Calculated properties

PET-OMat-S (machine-learned potential) gives Ag2CdSnTe4 in I-42m a lowest optical-branch frequency at the BZ center (negative for an imaginary mode) of 27.95 1/cm. r2SCAN+D3(BJ) predicts that C6H14N4O4Te2 in P-1 (at 0.5 GPa) has a lowest optical-branch frequency at the BZ center (negative for an imaginary mode) of 41.26 1/cm. DFT (LDA) gives Li3TaSe4 in I-42m a lowest optical-branch frequency at the BZ center (negative for an imaginary mode) of 41.40 1/cm. r2SCAN+D3(BJ) gives C5H4Br2OS2 in C2/c a lowest optical-branch frequency at the BZ center (negative for an imaginary mode) of 42.26 1/cm. DFT-PBEsol predicts that Ba2CaTe3 in P-3m1 has a lowest optical-branch frequency at the BZ center (negative for an imaginary mode) of 56.90 1/cm, a mean high-frequency relative permittivity of 6.577 and an orientationally averaged refractive index in the long-wavelength limit of 2.565. DFT-PBEsol predicts that Au3 S4 Zr1 in P-43m has a lowest optical-branch frequency at the BZ center (negative for an imaginary mode) of 17.15 1/cm. PET-OMat-S (machine-learned potential) gives Al1 La1 Pd1 in Pnma a lowest optical-branch frequency at the BZ center (negative for an imaginary mode) of 55.26 1/cm. PET-OMAD-S (machine-learned potential) predicts that Cu1 Ga1 Mg4 in I422 has a lowest optical-branch frequency at the BZ center (negative for an imaginary mode) of 114.0 1/cm. DFT-PBEsol predicts that Ac2 H4 Se1 in R-3m has a lowest optical-branch frequency at the BZ center (negative for an imaginary mode) of 63.90 1/cm, a mean high-frequency relative permittivity of 6.683, an orientationally averaged refractive index in the long-wavelength limit of 2.585 and a Δn (n_e − n_o) of -0.054. PET-OMat-S (machine-learned potential) gives ScTiCoIn in P4mm a lowest optical-branch frequency at the BZ center (negative for an imaginary mode) of 99.44 1/cm. MACE-MPA-0 (machine-learned potential) gives La1 O8 Ta2 Y1 in C2 a lowest optical-branch frequency at the BZ center (negative for an imaginary mode) of 96.56 1/cm. DFT-PBEsol gives MgZn5S4Te2 in R3 a lowest optical-branch frequency at the BZ center (negative for an imaginary mode) of 58.03 1/cm, a mean high-frequency relative permittivity of 6.609 and an orientationally averaged refractive index in the long-wavelength limit of 2.571.